Simulation summary

Within r²SCAN, NaZr2AsTe2 [P-3m1] is found to have a calculated Eg of 0.00 eV. Within HSE, CuHg2AlS4 [I-42m] is found to have a calculated Eg of 1.41 eV. Ti2PdC [P6_3/mmc] was studied in r²SCAN, where its calculated Eg equals 0.00 eV. ZnAl2GeN4 [I-42m] was studied in r2SCANh, where its calculated Eg equals 4.19 eV. Measurements on In2Te3 (F-43m) find a band gap of 1.2 eV. Within HSE, In2Te3 [Cc] is found to have a calculated Eg of 1.31 eV. Within DD-r2SCANH, Al2CS [I-42d] is found to have a calculated Eg of 3.00 eV. Within HSE, PoO2 [Fm-3m] is found to have a calculated Eg of 2.59 eV. Within r2SCAN+rVV10, Pd4Au3Ga [P4/mmm] is found to have a calculated Eg of 0.00 eV.